Compound; Symmetry; Case; Method; Remark; Result
Si(100)-(2×1), with one H on each dimer atom; -; reaction Si2H6 → SiH2(SiH3)* + H* (opening one of the surface's Si-Si bonds), 1.18 nm² cell; ωB97M-V//r²SCAN+rVV10; not checked against measurements; reaction energy before product desorption, relative to the separated reactants -0.45 eV
2H-WSe₂; -; Liᵢ; DD-RSH-CAM; -; shortest Li–Se bond length, q = +1 2.54 Å
unsupported (101) nanosheet comprising 8 cationic layers of orthorhombic Pca21-ZrO₂; -; polar axis c, with 3 H2O taken up on each face per 37 Å² cell; r²SCAN on r²SCAN+rVV10 geometries; "not checked against measurements; includes the effect of the field from its faces' net charge; it may have no barrier to the lower form; only metastable"; "surface excess energy per unit area relative to the parent crystal and gaseous H₂O at 0 K, averaged over both sides 0.041 J/m^2; energy with respect to the bulk monoclinic (P21/c) phase and isolated H₂O at 0 K 62.0 meV per cation"
CuAl2; I4/mcm; Ga on Cu's site, rich limits set by the pure elements or spontaneous vacancies, ignoring other compounds; r²SCAN; not checked against measurements; "dissolution energy of Ga from bulk Ga (Cu-rich) 0.81 eV; dissolution energy of Ga from bulk Ga (Al-rich) 0.33 eV"
glassy InGaZnO₄; -; "O atom (bonded to 1 In, 2 Ga and 1 Zn; 2.95 Å from the defect) at interstitial H (charge +1; as a hydroxyl; nearest metals Ga at 2.4 Å, Zn at 2.4 Å, Zn at 2.5 Å, Zn at 2.8 Å and Ga at 2.9 Å)"; LAK on r²SCAN geometries; "such values missed their lab check; a learned potential made the glass"; ¹⁷O quadrupole coupling C_Q (eQV_zz/h) 2.36 MHz
amorphous HfO2 with 6.7 OH per nm²; -; "reaction Hf(NMe2)4 → HfC8H24N4(H)* (in which the surface's O-H bond parts, with what it took from the surface in brackets; Hf(NMe2)4 = tetrakis(dimethylamido)hafnium) at a full inhibitor layer of pyrrole (bound by pyrrole + OH* → C4H4N* + H2O; 3.3 per nm²), less one molecule per cell,, 1.19 nm² cell"; HSE06-D3(BJ)//r²SCAN+rVV10; "not checked against measurements; a product has no bond to the surface, and might desorb; one patch of a glass that a learned potential made"; reaction energy before product desorption, relative to the separated reactants -1.98 eV
Cu2O(100) with 5.6 bridging OH per nm² (a model of copper's native oxide); -; "reaction O-[C4H12NSi]* + MoCl5 → O-MoCl4* + [C4H12NSi]Cl at a full inhibitor layer of bis(dimethylamino)dimethylsilane (bound by SiMe2(NMe2)2 + H* → SiC4H12N* + C2H7N; 1.4 per nm²), less one molecule per cell,, 1.43 nm² cell, gas at 10 Pa"; transition-state theory on r²SCAN+rVV10; "not checked against measurements; with estimated vibrations"; "log10 of the net rate per site in s⁻¹ at 250 °C, ignoring competing reactions -12.3; log10 of the net rate per site in s⁻¹ at 400 °C, ignoring competing reactions -6.6; log10 of the net rate per site in s⁻¹ at 550 °C, ignoring competing reactions -2.9"
ψ-Au₃In₂; -; r2SCAN structure; LAK + Boltzmann transport with a constant mean free path; "the same calculation in r2SCAN missed its lab check; the lattice has imaginary phonons at 295 K in one or more functionals"; "295 K Hall concentration (unsigned, from the mean Hall coefficient) 9.17 ×10²² cm⁻³; carrier Hall mobility normalised to a mean free path of 1 nm at 295 K 0.498 cm² V⁻¹ s⁻¹"